Simulation summary

DFT (r2SCAN) run on Cr1 Cs1 Mn1 N4 Sr1 [P2_1, no. 4] finished: volume = 16 Å^3/atom